{"compound": "SnHfGaBiO₈", "space_group": "Imm2", "method": "DFT (r2SCAN)", "net moment [μB per atom]": 0.00}
{"compound": "MgBa₂Ge₂O₇", "space_group": "P-42₁m", "method": "r²SCAN+rVV10", "net moment [μB per atom]": 0.00}
{"compound": "ordered K₀.₅Na₀.₅GaTi₂O₆", "space_group": "P-1", "method": "r²SCAN+rVV10", "net moment [μB per atom]": 0.00}
{"compound": "Tl₂SiSe₃", "space_group": "P-1", "method": "r²SCAN+rVV10", "net moment [μB per atom]": 0.00}
{"compound": "Mg3Cu2Al", "space_group": "Fd-3m", "method": "DFT (r2SCAN)", "net moment [μB per atom]": 0.00}
{"compound": "brucite-type ZnO₂H₂", "method": "r²SCAN+rVV10", "net moment [μB per atom]": 0.00}
{"compound": "α-WSnO₄", "method": "DFT (r2SCAN)", "net moment [μB per atom]": 0.00}
{"compound": "Zr30In5Bi18O", "space_group": "P-31m", "method": "DFT (r2SCAN)", "net moment [μB per atom]": 0.00}
{"compound": "NiPd2Te2", "space_group": "C2", "method": "DFT (r2SCAN)", "net moment [μB per atom]": 0.00}
{"compound": "AuAg₃₁Li₈F₄₀", "space_group": "P1", "method": "DFT (r2SCAN)", "net moment [μB per atom]": 0.00}
{"compound": "Ti₄CuSe₈", "space_group": "P-3m1", "method": "r²SCAN+rVV10", "net moment [μB per atom]": 0.00}
{"compound": "Cu₅Sb₄Te₅", "space_group": "Imm2", "method": "DFT (r2SCAN)", "net moment [μB per atom]": 0.00}
{"compound": "LiK₂Te", "space_group": "R3m", "method": "r²SCAN+rVV10", "net moment [μB per atom]": 0.00}
{"compound": "InTaO3", "space_group": "C2/m", "method": "DFT (r2SCAN)", "net moment [μB per atom]": 0.00}
{"compound": "Mg32TeSe25S6", "space_group": "P3m1", "method": "DFT (r2SCAN)", "net moment [μB per atom]": 0.00}
{"compound": "Zn5Al4S11", "space_group": "P1", "method": "DFT (r2SCAN)", "net moment [μB per atom]": 0.00}
{"compound": "Na8Hf(SO4)6", "space_group": "P-3", "method": "r²SCAN+rVV10", "net moment [μB per atom]": 0.00}
{"compound": "SnAl₃Ir₄Cs", "space_group": "P4/nmm", "method": "r²SCAN+rVV10", "net moment [μB per atom]": 0.00}
{"compound": "Hf₃GeO₈", "space_group": "I-42m", "method": "DFT (r2SCAN)", "net moment [μB per atom]": 0.00}
{"compound": "BiAs₃O₆", "space_group": "P2₁2₁2", "method": "r²SCAN+rVV10", "net moment [μB per atom]": 0.00}
{"compound": "ZnSeO₃", "space_group": "Pnma", "method": "hybrid DFT (HSE06)", "net moment [μB per atom]": 0.00}
{"compound": "SnHfO₄", "space_group": "Cmmm", "method": "r²SCAN+rVV10", "net moment [μB per atom]": 0.00}
{"compound": "Nb₈Al₇MnO₃₁F", "space_group": "Pm", "method": "r²SCAN0", "remark": "the magnetic order is undecided", "net moment [μB per atom]": 0.10}
{"compound": "Ta₃GaAg₄O₁₂", "space_group": "R-3", "method": "DFT (r2SCAN)", "net moment [μB per atom]": 0.10}